First-principles data

Formula, Space group, Method, Remark, InGaN2–InGaAs2 mixing energy (Pmc21 endmembers as reference) [meV atom⁻¹]
As3Ga2In2N, "Pm, #6", AM05, doubtful: it includes the strain energy of another functional's geometry, 109.7
In2Ga2AsN3, Pm, DFT-r2SCAN, doubtful: it includes the strain energy of another functional's geometry, 246.5